Simulation summary

1. substitutional fluorine impurity (F_O) in amorphous In-Ga-Zn-O of composition In:Ga:Zn = 2:1:2, O site, d(O–Zn) = 2.03, 2.08 Å and d(O–In) = 2.11, 2.25 Å in the pristine structure: DD-PBE0 (remark: a learned potential made the glass; not checked against measurements; one site in one model; includes a lasting rearrangement of the glass) Fermi level, counted upwards from the conduction band minimum, at which the ion takes two electrons and parts into a neutral O vacancy and a distant ion (charge +1) 0.33 eV